Computed values

We ran vdW-DF2 on the (010) surface of TaIr5 in Cmmm (17.4 Å film) and found that its work function is 5.36 eV.

When Ir substituting for Co (Ir_Co) (next to 9 Co and 3 Mo) in Co₃MoRu₆ in P3m1 (with 11.1% iridium) is calculated with GGA-PBEsol, the density of states within about 0.4 eV of the Fermi level is 0.999 states/eV per atom, the spin polarisation near the Fermi level is -6.30 %, the net spin moment of the cell is 9.804 μB and the largest spin moment on one atom is 1.417 μB.

When P substituting for Te (P_Te) in chalcopyrite AgAlTe₂ (1 out of 16) is calculated with SevenNet-l3i5 (machine-learned potential), the substitution energy is 0.55 eV.

We ran GGA-PBEsol on Fe2Co4NiPd3 in P1 and found that its mean distance from Pd to its 12 nearest neighbours is 2.606 Å.